Calculated properties

RuSi (Pm3̄m, No. 221), Cr solute, rich limits set by the pure elements or spontaneous vacancies, ignoring other compounds | PBEsol on r2SCAN geometries (remark: the same calculation in r2SCAN missed its lab check; may not be converged with the cell's size; this route is in doubt) | equilibrium activation energy Q for diffusion via Ru vacancies in the Ru-rich limit, measured from its lowest-energy site 5.29 eV | activation energy for Ru-vacancy-mediated diffusion at equilibrium under Si-rich conditions, referenced to the most stable site 4.37 eV
RuTi (Pm3̄m, No. 221), Ni solute, rich limits set by the pure elements or spontaneous vacancies, ignoring other compounds | RPBE on r2SCAN geometries (remark: the same calculation in r2SCAN missed its lab check; this route is in doubt) | equilibrium activation energy Q for diffusion via Ru vacancies in the Ru-rich limit, measured from its lowest-energy site 6.59 eV | activation energy for Ti-vacancy-mediated diffusion at equilibrium under Ru-rich conditions, referenced to the most stable site 4.51 eV | activation energy for Ru-vacancy-mediated diffusion at equilibrium under Ti-rich conditions, referenced to the most stable site 4.68 eV | equilibrium activation energy Q for diffusion via Ti vacancies in the Ti-rich limit, measured from its lowest-energy site 8.52 eV
Ru₂Al₃ (I4/mmm, No. 139), Au solute, rich limits set by the pure elements or spontaneous vacancies, ignoring other compounds | PBEsol on r2SCAN geometries (remark: the same calculation in r2SCAN missed its lab check; this route is in doubt) | equilibrium activation energy Q for diffusion via Ru vacancies in the Ru-rich limit, measured from its lowest-energy site 5.57 eV | activation energy for Al-vacancy-mediated diffusion at equilibrium under Ru-rich conditions, referenced to the most stable site 3.22 eV | activation energy for Ru-vacancy-mediated diffusion at equilibrium under Al-rich conditions, referenced to the most stable site 3.89 eV | equilibrium activation energy Q for diffusion via Al vacancies in the Al-rich limit, measured from its lowest-energy site 7.13 eV